| compound | case | method | remark | Ru 3d5/2 relative binding energy (substrate line set to zero) [eV] |
|---|---|---|---|---|
| bare, unpassivated (110) RuAl | surface Ru atom (bonded to 6 Al and 4 Ru, and to 2 F of the adsorbate; 0.1 Å above the adsorbate-free surface's top heavy atom) beside reacted hexafluorobutadiene (split into 3 × F (on Al and Ru) and C4F3 (on Al and Ru)), coverage = 1.00/nm2 | PBEsol ΔSCF on r2SCAN+rVV10 geometries | its lab check passed, but had no case like this; other products may be lower | 0.08 |